Computed values

Formula	System	Method	Remark	Total electron-impact ionization cross section at 10 eV [Å²]	Total electron-impact ionization cross section at 12 eV [Å²]	Total electron-impact ionization cross section at 15 eV [Å²]	Total electron-impact ionization cross section at 20 eV [Å²]	Total electron-impact ionization cross section at 30 eV [Å²]	Total electron-impact ionization cross section at 50 eV [Å²]
gaseous thd	name: the neutral radical of the 2,2,6,6-tetramethyl-3,5-heptanedionato ligand	binary-encounter-Bethe (BEB) theory on Hartree-Fock orbitals with an ωB97M-V threshold	not checked against measurements	0.0376	0.212	1.70	7.18	16.4	25.0
gaseous AlH3(NCMe)	name: (acetonitrile)trihydridoaluminium	binary-encounter-Bethe (BEB) theory on Hartree-Fock orbitals with an ωB97M-V threshold	not checked against measurements	0.154	1.07	2.43	4.76	8.00	10.2
gaseous MgI2	name: magnesium diiodide	binary-encounter-Bethe (BEB) theory on Hartree-Fock orbitals with an ωB97M-V threshold	not checked against measurements	0.124	1.79	4.86	8.50	12.1	13.7
gaseous PtO(OH)2	name: dihydroxooxoplatinum	binary-encounter-Bethe (BEB) theory on Hartree-Fock orbitals with an ωB97M-V threshold	not checked against measurements; Hartree-Fock's electronic state may differ from DFT's	0.0277	0.194	0.734	2.32	5.33	8.23
gaseous SiPh(OMe)3	name: trimethoxy(phenyl)silane	binary-encounter-Bethe (BEB) theory on Hartree-Fock orbitals with an ωB97M-V threshold	not checked against measurements	0.310	1.05	3.13	8.18	16.8	24.7
gaseous Hf(MeCp)2Me(OMe)	name: methoxo(methyl)bis(methylcyclopentadienyl)hafnium	binary-encounter-Bethe (BEB) theory on Hartree-Fock orbitals with an ωB97M-V threshold	not checked against measurements; Hartree-Fock's electronic state may differ from DFT's	0.941	2.76	6.04	13.8	25.6	35.5
gaseous GeClI	name: chloroiodogermylene	binary-encounter-Bethe (BEB) theory on Hartree-Fock orbitals with an ωB97M-V threshold	not checked against measurements	0.108	1.13	3.20	6.29	9.80	11.9
gaseous MgH(iPr)	name: hydrido(isopropyl)magnesium	binary-encounter-Bethe (BEB) theory on Hartree-Fock orbitals with an ωB97M-V threshold	not checked against measurements	0.437	1.09	2.63	5.53	9.25	11.9
gaseous SiCl2(OH)	name: dichloro(hydroxo)silicon	binary-encounter-Bethe (BEB) theory on Hartree-Fock orbitals with an ωB97M-V threshold	not checked against measurements	0.138	0.355	1.19	3.54	6.90	9.71
gaseous ReO2	name: rhenium dioxide	binary-encounter-Bethe (BEB) theory on Hartree-Fock orbitals with an ωB97M-V threshold	not checked against measurements; Hartree-Fock's electronic state may differ from DFT's	0.00316	0.153	0.583	1.94	4.08	6.01
gaseous RuCpEt(CO)2	name: dicarbonyl(cyclopentadienyl)(ethyl)ruthenium	binary-encounter-Bethe (BEB) theory on Hartree-Fock orbitals with an ωB97M-V threshold	not checked against measurements; Hartree-Fock's electronic state may differ from DFT's	0.449	1.42	3.47	8.29	16.4	23.6
gaseous GaCl2(PH3)	name: dichloro(phosphine)gallium	binary-encounter-Bethe (BEB) theory on Hartree-Fock orbitals with an ωB97M-V threshold	not checked against measurements	0.283	0.647	2.47	5.83	10.1	13.4
gaseous AsCl2(NEtMe)	name: dichloro(ethylmethylamino)arsine	binary-encounter-Bethe (BEB) theory on Hartree-Fock orbitals with an ωB97M-V threshold	not checked against measurements	0.136	0.614	2.42	6.78	13.1	18.4